First-principles data

chalcopyrite AgAlSe2 was studied in DFT (r2SCAN), where its energy of formation equals -0.74 eV/atom. Ag3VTe4 (P-43m) was studied in DFT (PBEsol), where its energy of formation equals -0.10 eV/atom. Within PET-MAD-S 1.6 (machine-learned potential), CdBe3STe3 (R3m) is found to have an energy of formation of -0.54 eV/atom. Within DFT (LDA), TaPd2 (Cmcm) is found to have an energy of formation of -0.47 eV/atom. Cd3MgSTe3 (P3m1) was studied in DFT (LDA) (remark: doubtful: it includes the strain energy of another functional's geometry), where its energy of formation equals -0.50 eV/atom. Within RPA@r²SCAN, Ti2TaAl (Fm-3m) is found to have an energy of formation of -0.17 eV/atom. Within DFT (r2SCAN), ordered Cs0.2Rb0.8Cl (Immm) is found to have an energy of formation of -2.23 eV/atom. Within DFT (LDA), cubic GeTe (Fm-3m) is found to have an energy of formation of -0.06 eV/atom. As measured, GeTe (R3m) has a formation enthalpy of -32.64 kJ/mol, or -0.16912 eV/atom (298 K). CoPdNi2In (P3m1) was studied in PET-OMat-S (machine-learned potential), where its energy of formation equals 0.04 eV/atom. Within optB86b-vdW, AuCu2Zn (I-4m2) is found to have an energy of formation of -0.12 eV/atom. MgIn2Se4 (Fd-3m) was studied in hybrid DFT (HSE06), where its energy of formation equals -0.85 eV/atom. Within DFT (r2SCAN), Na2TiCrS4 (P2/m) is found to have an energy of formation of -1.43 eV/atom. Within DFT (r2SCAN), BaAgAl (P4/nmm) is found to have an energy of formation of -0.21 eV/atom. TiMoGe2Si2 (Amm2) was studied in SevenNet-l3i5 (machine-learned potential), where its energy of formation equals -0.31 eV/atom. Within vdW-DF3-opt1, Ir4SeS3F4 (R3m) is found to have an energy of formation of -0.87 eV/atom. Pd2AgGa (P4/mmm) was studied in SCAN+rVV10, where its energy of formation equals -0.46 eV/atom. Within DFT (PBEsol), ordered Sc0.5Al0.5N (Pmmm) is found to have an energy of formation of -1.66 eV/atom. Zr5Cd (P4/mmm) was studied in PET-MAD-S 1.6 (machine-learned potential), where its energy of formation equals -0.04 eV/atom. WGe2 (I4/mmm) was studied in DFT (PBEsol), where its energy of formation equals -0.04 eV/atom. Within rVV10, In2Ga2AlSb5 (I-4m2) (remark: doubtful: it includes the strain energy of another functional's geometry) is found to have an energy of formation of -0.10 eV/atom. Within DFT (r2SCAN), CuAg4Sn (C2/m) is found to have an energy of formation of 0.08 eV/atom. TiOsAl2 (F-43m) was studied in RPA@r²SCAN, where its energy of formation equals -0.50 eV/atom. GaWCN (P3m1) was studied in OFR2, where its energy of formation equals 0.05 eV/atom. Within hybrid DFT (HSE06), YGeS (P4/nmm) is found to have an energy of formation of -1.49 eV/atom.